{"compound": "BaPt2Al2", "space_group": "P4/nmm", "system": "(100) surface plane, 4.4 Å thick layer", "method": "MS1", "electronic DOS in a window of about ±0.2 eV centered on the Fermi energy [states/eV per atom]": 0.384}